Calculated properties

According to rev-vdW-DF2, a free-standing 2D crystal of BN (boron nitride) (+1% in-plane biaxial strain) has a theoretical minimum direct band gap of 4.614 eV.